## Mg substituting for Zn at the 180° domain wall on (11-20) in wurtzite ZnO, armchair-type inversion boundary, defect charge 0, wall area per defect 116 Å²
LDA on r²SCAN+rVV10 geometries results
remark: not checked against measurements
E$_{b}$ to the domain wall (positive if attractive): 0.013 eV
absolute energy difference between the two domains: 0.000 eV